We ran r2SCAN, averaged at 300 K on Cl1 In1 Se1 Sn1 in Pmn2_1, no. 31 and found that its direction-averaged hole mass is 0.31 mₑ.

When zinc-blende SrO in F-43m is calculated with a calculation of effective masses (r2SCAN on HSE06's structure, without spin-orbit coupling), the direction-averaged hole mass is 2.82 mₑ, the m*_DOS,e is 0.41 mₑ, the smallest principal value of the conduction-band effective mass tensor is 0.41 mₑ, the effective electron mass m_n* in the direction of largest mass is 0.41 mₑ, the energy separation to the next conduction band at the CBM is 5.00 eV and the hole density-of-states effective mass is 17.34 mₑ. As measured, SrO (Fm-3m) has an electron mass of 0.77 m_e (polaron, Hall mobility).